1. bismuth triiodide (BiI3) (No. 162): r²SCAN+rVV10 effective mass of electrons in the (001) plane 0.43 m₀, me* along c 1.1 m₀